DFT results

According to DFT-PBEsol, Ga₅N₃P₂ (No. 166) has a formation energy of 0.0 eV per atom.
At the DFT-HSE06 level, Ta₂HfSi₃C₆ (No. 156) shows a formation energy of 0.0 eV per atom.
According to DFT-HSE06, cobalt disilicide (No. 140) has a formation energy of -0.2 eV per atom. As measured, CoSi2 (Fm-3m) has a formation enthalpy of -24.6 kcal/mol (298 K).
According to DFT-HSE06, ScCo₂ZnGe₂ (No. 164) (remark: doubtful: it includes the strain energy of another functional's geometry) has a formation energy of -0.2 eV per atom.